DFT-r2SCAN predicts that KRbNaInF6 (F-43m) (remark: doubtful) has a hole mass (harmonic mean over directions) of 3.228 m_e.

DFT (LDA) predicts that La$_2$InGaO$_6$ (R$\bar{3}$, #148) (remark: doubtful) has a hole mass (harmonic mean over directions) of 1.416 m_e.